## Cu4InGa3O8 [P-3m1], shear strain of +0.75% between the [11-20] and [0001] directions
PBEsol results
calculated Eg^dir: 1.131 eV

## NbW2 [I4/mmm]
PBEsol results
DOS within ~0.2 eV of EF: 0.414 states/eV per atom

## SiSn [R3m]
PBEsol results
mean atomic volume: 26.8 Å3/atom

## Ag3Bi2AsSe6 [P-3m1]
PET-MAD-S 1.6 (machine-learned potential) results
elastic modulus C44: 19.61 GPa
ν_VRH: 0.350
longitudinal sound velocity vl (polycrystalline): 3.401 km s⁻¹
vt (polycrystal): 1.632 km s⁻¹
Debye temperature (elastic): 190.1 K

## HfHgGa [P-6m2]
SCAN results
DOS within ~0.4 eV of EF: 0.385 states/eV per atom

## TiSi2C3 [P3m1]
r²SCAN+rVV10 results
mean atomic volume: 10.6 Å3/atom

## TaSTe [P-6m2]
LDA results
calculated electronic band gap: 0.00 eV

## MgScTe2I [I-4m2]
PBEsol results
calculated electronic band gap: 0.83 eV